First-principles data

We ran hybrid DFT (HSE06) on TiCrIr6 (P4/mmm, No. 123) and found that its mean density of states in a window of roughly ±0.4 eV centred on EF is 0.591 states/eV per atom, its spin polarization near EF is 22.14 % and its maximum atom-resolved spin moment is 2.715 Bohr magnetons.
When Y3ZnIn2 (P4/mmm) is calculated with WC, the mean density of states in a window of roughly ±0.4 eV centred on EF is 0.635 states/eV per atom.
We ran DFT-LDA on RuSn2 (I4/mcm) and found that its mean density of states in a window of roughly ±0.4 eV centred on EF is 0.694 states/eV per atom.
When Ta8AlGaGe2 (P422, No. 89) (ε_biax = -2.4% in the (001) plane) is calculated with r2SCAN+SOC, the mean density of states in a window of roughly ±0.4 eV centred on EF is 0.511 states/eV per atom, the strain energy is 23.11 meV atom⁻¹ and the avg. in-plane stress (+ = tension) is -9.038 GPa.